## ZnCuNiY [R3m]
rMS-RPBEl results
remark: doubtful: it includes the strain energy of another functional's geometry
E_form: -0.31 eV per atom